Calculated properties

- thermal ALD of NiAl on Al/Ni-terminated NiAl(110) from Ni(dmap)2, then Al(CH3)3, then H2, doses: 10 Pa for 2 s then 100 Pa for 10 s then 100 Pa for 10 s, with 5 s purges, dmap: 1-dimethylamino-2-propoxide: a mean-field microkinetic model on RPBE//rev-vdW-DF2 (worse than guessing on published processes) (remark: this model missed its lab check; growth from the precursor alone may be false; the model has no sink for the precursor's carbon, so any that stays limits growth; saturation is unsure, as dense layers rebuild the surface; the cycles deposit an excess of the co-reactant's metal, with solid C favoured) net areal density of Al atoms added per cycle at 400 °C 1.1 atoms/nm², net areal density of Ni atoms added per cycle at 400 °C 0.00 atoms/nm²
- thermal ALD of CuAl2 on Al/Cu-terminated θ-CuAl2(101) from [CuCl]3, then AlH(CH3)2, doses: 10 Pa for 2 s then 100 Pa for 10 s, with 5 s purges: a mean-field microkinetic model on RPBE//rev-vdW-DF2 (worse than guessing on published processes) (remark: this model missed its lab check; growth may be false or begin too cold, as the functionals may put it too far downhill; growth from the precursor alone may be false; saturation is unsure, as dense layers rebuild the surface; unlimited, CVD-like growth from an endless supply of gas, off the film's composition; the amount may depend on the film's assumed reach; the co-reactant alone keeps depositing its own metal) net areal density of Al atoms added per cycle at 200 °C 560 atoms/nm², net areal density of Cu atoms added per cycle at 200 °C 83 atoms/nm², net areal density of Al atoms added per cycle at 300 °C 4700 atoms/nm², net areal density of Cu atoms added per cycle at 300 °C 88 atoms/nm², net areal density of Al atoms added per cycle at 400 °C 7900 atoms/nm², net areal density of Cu atoms added per cycle at 400 °C 86 atoms/nm²
- thermal ALD of RuAl on Al/Ru-terminated RuAl(110) from Ru(C6H6)(chd), then Al(C2H5)3, doses: 10 Pa for 2 s then 100 Pa for 10 s, with 5 s purges, chd: 1,3-cyclohexadiene: a mean-field microkinetic model on rev-vdW-DF2 (worse than guessing on published processes) (remark: this model missed its lab check; the model has no sink for the precursor's carbon, so any that stays limits growth; no growth of RuAl, with solid C favoured; that may be false, as this functional puts deposition too far uphill) net areal density of Al atoms added per cycle at 400 °C 0.00 atoms/nm², net areal density of Ru atoms added per cycle at 400 °C 0.00 atoms/nm²
- thermal ALD of CoAl on Al/Co-terminated CoAl(110) from Co(iPr-amd)2, then AlI3, then H2, doses: 10 Pa for 2 s then 100 Pa for 10 s then 100 Pa for 10 s, with 5 s purges, iPr-amd: N,N'-diisopropylacetamidinate: a mean-field microkinetic model on rev-vdW-DF2 (worse than guessing on published processes) (remark: this model missed its lab check; the precursor already loosens a ligand as it lands; the model has no sink for the precursor's carbon, so any that stays limits growth; no growth of CoAl, with solid AlN favoured; that may be false, as this functional puts deposition too far uphill) net areal density of Al atoms added per cycle at 100 °C 0.00 atoms/nm²
- thermal ALD of Ni₂Al₃ on an aluminum-terminated Ni₂Al₃(101̄1) substrate with bis(cyclopentadienyl)nickel as the precursor followed by AlH(CH₃)₂ as the co-reactant, doses: 10 Pa for 2 s then 100 Pa for 10 s, with 5 s purges: a mean-field microkinetic model on r2SCAN+rVV10//rev-vdW-DF2 (worse than guessing on published processes) (remark: this model missed its lab check; the model has no sink for the precursor's carbon, so any that stays limits growth; the cycles deposit an excess of the co-reactant's metal, with solid C favoured; the co-reactant alone keeps depositing its own metal) net areal density of Al atoms added per cycle at 300 °C 150000 atoms/nm², net areal density of Ni atoms added per cycle at 300 °C 0.00 atoms/nm², net areal density of Al atoms added per cycle at 400 °C 1.9e+06 atoms/nm², net areal density of Ni atoms added per cycle at 400 °C 0.00 atoms/nm²
- thermal ALD of CuAl on Al/Cu-terminated η2-CuAl(001) (axes b < c < a) from Cu(hfac)(vtms), then Al(CH3)3, then H2, doses: 10 Pa for 2 s then 100 Pa for 10 s then 100 Pa for 10 s, with 5 s purges, hfac: hexafluoroacetylacetonate, vtms: vinyltrimethylsilane, SiC5H12: a mean-field microkinetic model on optB88-vdW//rev-vdW-DF2 (worse than guessing on published processes) (remark: this model missed its lab check; the precursor already loosens a ligand as it lands; the model has no sink for the precursor's carbon, so any that stays limits growth; saturation is unsure, as dense layers rebuild the surface; no growth of CuAl, with solid Al2O3 favoured; that may be false, as this functional puts deposition too far uphill) net areal density of Al atoms added per cycle at 100 °C 0.00 atoms/nm², net areal density of Cu atoms added per cycle at 100 °C 0.00 atoms/nm², net areal density of Al atoms added per cycle at 200 °C 0.00 atoms/nm², net areal density of Cu atoms added per cycle at 200 °C 0.00 atoms/nm²
- thermal ALD of TiAl on Al-terminated γ-TiAl(110) from Ti(C6H6)2, then Al(C2H5)3, doses: 10 Pa for 2 s then 100 Pa for 10 s, with 5 s purges: a mean-field microkinetic model on optB88-vdW//rev-vdW-DF2 (worse than guessing on published processes) (remark: this model missed its lab check; the model has no sink for the precursor's carbon, so any that stays limits growth; saturation is unsure, as dense layers rebuild the surface; no growth of TiAl, with solid C favoured; that may be false, as this functional puts deposition too far uphill; the co-reactant alone keeps depositing its own metal) net areal density of Al atoms added per cycle at 400 °C 0.38 atoms/nm², net areal density of Ti atoms added per cycle at 400 °C 0.00 atoms/nm²
- thermal ABC-type ALD of Al₃Ti (A = Ti(CH₃)Cl₃, B = Al(CH₃)₂Cl, C = H₂) on Al-terminated Al₃Ti(110), doses: 10 Pa for 2 s then 100 Pa for 10 s then 100 Pa for 10 s, with 5 s purges: a mean-field microkinetic model on RPBE//rev-vdW-DF2 (worse than guessing on published processes) (remark: this model missed its lab check; growth from the precursor alone may be false; the model has no sink for the precursor's carbon, so any that stays limits growth; saturation is unsure, as dense layers rebuild the surface; self-limited growth, off the film's composition, with solid TiC favoured; the amount may depend on the film's assumed reach; the precursor alone deposits more if its residues can form a compound) net areal density of Al atoms added per cycle at 300 °C 9.6 atoms/nm², net areal density of Ti atoms added per cycle at 300 °C 5.5 atoms/nm²